First-principles data

With DFT (PBEsol), we obtain for a (102) slab of Nb3InO9 (space group P21, no. 4) an ionization energy of 6.97 eV. Calculations on a (100) slab of AlInZnSe4 (space group I-4, no. 82) with r2SCAN+rVV10 yield an ionization energy of 6.11 eV. With r2SCAN+rVV10, we obtain for the (10-11) surface of InSbF6 (space group R-3) an ionization energy of 7.03 eV. Calculations on a (010) slab of Tl3AsSe4 (space group Pnma, no. 62) with DFT (r2SCAN) yield an ionization energy of 5.06 eV. With DFT (r2SCAN), we obtain for a (0001) slab of gurimite (V2Ba3O8) an ionization energy of 4.72 eV. With DFT (r2SCAN), we obtain for a (01-15) slab of Ta2Ba3O8 (space group R-3m, no. 166) an ionization energy of 6.18 eV. With DFT (r2SCAN), we obtain for the (110) surface of La3Ga5O12 (space group Ia-3d) an ionization energy of 6.24 eV. With DFT (r2SCAN), we obtain for the (010) surface of LiGaO2 (space group Pna21) an ionization energy of 6.60 eV. Calculations on a (0001) slab of Ga2S3 (space group R-3m, no. 166) with r2SCAN+rVV10 yield an ionization energy of 6.87 eV. With r2SCAN+rVV10, we obtain for a (0001) slab of Ga2Mg2S5 (space group P-3m1, no. 164) an ionization energy of 5.77 eV. With r2SCAN+rVV10, we obtain for a (11-20) slab of Zn4HgSe5 (space group R3m, no. 160) an ionization energy of 5.76 eV. Calculations on the (001) surface of ScSbTe (space group Pnma) with DFT (r2SCAN) yield an ionization energy of 4.75 eV.